The band of the rock of SiH3 bonded to Ge (2 modes per cell) at the reacting site after the step SiH4(g) → SiH3* + H* (at the two atoms of one dimer (bare Si and bare Ge)) on otherwise H-covered Si(001)-2×1 (2.4 nm² cell) was studied in r2SCAN+rVV10 (remark: the product may have lower forms), where its intensity-weighted harmonic frequency ΣI_iω_i/ΣI_i equals 509 cm⁻¹ and its vibrational wavenumber in the harmonic approximation with hydrogen exchanged for deuterium equals 381 cm⁻¹.
Within harmonic transition-state theory on optB88-vdW//rev-vdW-DF2, the surface reaction CH3CH(CH3)NCHCNC(CH2)CH2* + O* ⟶ CH3CH(CH2)NCHCNC(CH2)CH2* + OH* on the Ni(111) slab (remark: the same calculation in rev-vdW-DF2 missed its lab check on barriers) is found to have a log10 of the forward rate constant in s⁻¹ at 200 °C, per site at unit coverages of -2.1, a log10 of the forward rate constant in s⁻¹ at 300 °C, per site at unit coverages of 0.4, a log10 of the forward rate constant in s⁻¹ at 400 °C, per site at unit coverages of 2.2 and a common logarithm of the rate constant of the back reaction in s⁻¹ per site, at 300 °C and unit coverages of 4.1.